DFT results

We ran PBE on the indium gold sulfide InAuS3 (C2/c) ((100)-plane biaxial strain: -2.4%) and found that its longest In–X distance (X = first-shell neighbor) is 2.969 Å and its (100) out-of-plane strain is 2.159 %. When In4Ga2P3As3 (Cm) (-0.5% biaxial strain in the (001) plane) is calculated with PBEsol, the longest In–X distance (X = first-shell neighbor) is 2.614 Å and the (001) out-of-plane strain is 0.336 %. When InGa2PSb2 (Imm2) (+1.6% strain applied along the [100] axis) is calculated with PBEsol, the longest In–X distance (X = first-shell neighbor) is 2.778 Å and the average lateral strain is -0.400 %. When the indium aluminum nitride In3AlN4 (Pc) ((001)-plane biaxial strain: +1%) is calculated with r2SCAN, the longest In–X distance (X = first-shell neighbor) is 2.236 Å and the (001) out-of-plane strain is -0.819 %.